{"formula": "hexagonal Zr3IrPdAuZn3", "sg": "No. 174", "xc": "r2SCAN meta-GGA", "principal component of the electric field gradient at the iridium site [×10²¹ V/m²]": 39.8, "EFG asymmetry parameter η at the Ir site": 0.00}
{"formula": "Nb4AuSnC2", "sg": "P-6m2", "case": "197Au Mössbauer spectrum", "xc": "r2SCAN meta-GGA", "Au quadrupole splitting [mm/s]": -3.76, "principal component of the electric field gradient at the gold site [×10²¹ V/m²]": -35.4, "EFG asymmetry parameter η at the Au site": 0.00}
{"formula": "monoclinic K3NaMg2Pb2", "sg": "No. 6", "xc": "r2SCAN meta-GGA", "Fermi-level DOS including spin-orbit effects [per eV per atom]": 0.014}
{"formula": "Ti2TaCo3", "sg": "P4/mmm", "xc": "r²SCAN+SOC", "orbital moment of Ta for c-axis magnetisation [μB]": -0.061, "Ti orbital moment for magnetization along the a axis [μB]": -0.016, "Ta orbital moment for magnetization along the a axis [μB]": -0.070}
{"formula": "Sr2ZnPtO6", "sg": "R-3", "xc": "r2SCAN meta-GGA", "spin-wave exchange stiffness D [meV Å²]": 243, "exchange stiffness parameter [pJ/m]": 1.6}
{"formula": "W2CoPt", "sg": "I4/mmm", "xc": "r2SCAN meta-GGA", "principal component of the electric field gradient at the tungsten site [×10²¹ V/m²]": 4.38, "principal component of the electric field gradient at the cobalt site [×10²¹ V/m²]": -0.03, "principal component of the electric field gradient at the platinum site [×10²¹ V/m²]": -14.4, "EFG asymmetry parameter η at the Pt site": 0.00}
{"formula": "Y2(CN2)3", "sg": "C2/m", "xc": "r2SCAN meta-GGA", "effective mass of the electron polaron [m_e]": 2.0}
{"formula": "Mn2NiGa martensite", "sg": "No. 119", "xc": "r²SCAN+SOC", "orbital moment of Ni for c-axis magnetisation [μB]": 0.021, "Ni orbital moment for magnetization along the a axis [μB]": 0.011}
{"formula": "tetragonal LiCe5S8", "sg": "No. 82", "xc": "r2SCAN meta-GGA", "average Bader volume of Li [Å³]": 4.5, "average Bader volume of Ce [Å³]": 19.5, "average Bader volume of S [Å³]": 27.3}
{"formula": "orthorhombic Ir2Al5", "sg": "No. 66", "case": "193Ir Mössbauer resonance", "xc": "r2SCAN meta-GGA", "Ir quadrupole splitting [mm/s]": -1.62, "principal component of the electric field gradient at the iridium site [×10²¹ V/m²]": -9.58, "EFG asymmetry parameter η at the Ir site": 0.77}
{"formula": "monoclinic MnTiVSe2S2", "sg": "No. 8", "xc": "r2SCAN meta-GGA", "ΘCW [K]": -254}
{"formula": "Mn2Au8Zn", "sg": "C2/m", "xc": "r²SCAN+SOC", "m_orb(Mn) for M ∥ b [μB]": -0.002, "Mn orbital moment for magnetization along [−0.43 0 1] [μB]": -0.003}
{"formula": "tetragonal Ta9VO25", "sg": "No. 82", "case": "Mo_V, in the growth that favours it most", "xc": "r²SCAN with HSE06 band edges", "remark": "further charges may be stable", "energy of formation for net charge +1 with the electron chemical potential at the VBM [eV]": -3.17}
{"formula": "orthorhombic BaGeOF4", "sg": "No. 57", "case": "La_Ba, in the growth that favours it most", "xc": "r²SCAN with HSE06 band edges", "remark": "further charges may be stable", "energy of formation for net charge +1 with the electron chemical potential at the VBM [eV]": -2.40}
{"formula": "LaMn2PN", "sg": "Cmcm", "xc": "r²SCAN+SOC", "m_orb(Mn) for M ∥ b [μB]": 0.012, "Mn orbital moment for magnetization along the a axis [μB]": 0.009}
{"formula": "orthorhombic BaLaAuSi3", "sg": "No. 69", "xc": "r2SCAN meta-GGA", "principal component of the electric field gradient at the gold site [×10²¹ V/m²]": 39.7, "EFG asymmetry parameter η at the Au site": 0.15, "abs(CQ) for Au [MHz]": 525, "highest ν_NQR(Au) [MHz]": 263}
{"formula": "orthorhombic TiRhIrCu", "sg": "No. 47", "case": "193Ir Mössbauer resonance", "xc": "r2SCAN meta-GGA", "Ir quadrupole splitting [mm/s]": -2.36, "principal component of the electric field gradient at the iridium site [×10²¹ V/m²]": -13.6, "EFG asymmetry parameter η at the Ir site": 0.88}
{"formula": "monoclinic Mg3SeS2", "sg": "No. 9", "xc": "r2SCAN meta-GGA", "n for E ∥ (θ = 67° from z, φ = 0° from x)": 1.984, "refractive index for polarisation parallel to the b-axis": 1.984, "n for E ∥ (θ = 23° from z, φ = 180° from x)": 1.985}
{"formula": "tetragonal Zr2Pd2InBi", "sg": "No. 122", "xc": "GW (G₀W₀@r²SCAN)", "calculated smallest direct gap [eV]": 0.52, "calculated Eg (with SOC) [eV]": 0.50, "calculated lowest direct energy gap with spin–orbit effects [eV]": 0.50}
{"formula": "monoclinic IrPtB", "sg": "No. 11", "case": "193Ir Mössbauer resonance", "xc": "r2SCAN meta-GGA", "Ir quadrupole splitting [mm/s]": -1.17, "principal component of the electric field gradient at the iridium site [×10²¹ V/m²]": -7.52, "EFG asymmetry parameter η at the Ir site": 0.22}
{"formula": "triclinic Li4RhO4", "sg": "No. 2", "xc": "r²SCAN shifted to the HSE06 gap", "α_dir(589 nm) [per μm]": 24}
{"formula": "rhombohedral Sr2Pd15Au2", "sg": "No. 166", "case": "197Au Mössbauer resonance", "xc": "r2SCAN meta-GGA", "Au quadrupole splitting [mm/s]": 0.91, "principal component of the electric field gradient at the gold site [×10²¹ V/m²]": 8.54, "EFG asymmetry parameter η at the Au site": 0.00}
{"formula": "monoclinic Cu2HgSnTe2Se2", "sg": "No. 5", "xc": "GW (G₀W₀@HSE06)", "calculated band gap Eg [eV]": 0.45}
{"formula": "1L PtTe2 in contact with 1T-TaSe2", "xc": "r²SCAN+rVV10", "vacuum level (VL) shift due to the added sheet [eV]": -0.388}
{"formula": "CuPd(110) on LaInO3(010) (orthorhombic perovskite structure)", "xc": "r²SCAN+rVV10 with HSE06 band edges", "n-SBH [eV]": 2.40}
{"formula": "SrIrF6", "sg": "C2/m", "xc": "r2SCAN meta-GGA", "calculated Eg (with SOC) [eV]": 0.81}
{"formula": "BiTeBr on ZrS2", "xc": "HSE06 with a spin-orbit shift", "calculated band gap Eg of the bottom layer [eV]": 1.981, "calculated band gap Eg of the top layer [eV]": 1.226}
{"formula": "BaAgSb", "sg": "P63/mmc", "case": "Mn on Ag's site", "xc": "HSE06 hybrid DFT", "ε(+1/0) − Ev [eV]": 0.37, "Ec − ε(+1/0) [eV]": 0.13}
{"formula": "Pd2As", "sg": "Cmc21", "case": "holes", "xc": "r²SCAN+SOC", "remark": "The undoped crystal's own electrons and holes change the coefficient by 10 μV/K or more up to 10²¹ per cm³ at 300 K, up to 10²¹ at 600 K and up to 10²¹ at 900 K, and the second set's often at heavier doping and lower temperature too. Those values, of which some even have their sign reversed, hang on the overlap, and on giving electrons and holes the same relaxation time. r2SCAN can close a real gap. HSE06 gives these bands no gap", "Seebeck coefficient at 900 K and a carrier concentration of 1e+21 cm⁻³ [μV K⁻¹]": 7}
{"formula": "orthorhombic Tb2NpN4", "sg": "No. 55", "xc": "r2SCAN meta-GGA", "remark": "4f levels left out", "formation energy with SOC [eV/atom]": -1.775}
{"formula": "F-43m BAs(111)B on P63/mmc InSe(0001)", "xc": "r²SCAN+rVV10", "interface dipole barrier [eV]": 0.40}
{"formula": "triclinic Sc4Ti3O12", "sg": "No. 1", "xc": "r2SCAN meta-GGA", "effective mass of the electron polaron [m_e]": 14}